First-principles data

Crystal & Symmetry & Method & Theoretical gap of one spin [eV] \\
\hline
Fe2LaO7Sr2 & I4/mmm, #139 & HSE06 & 2.75 \\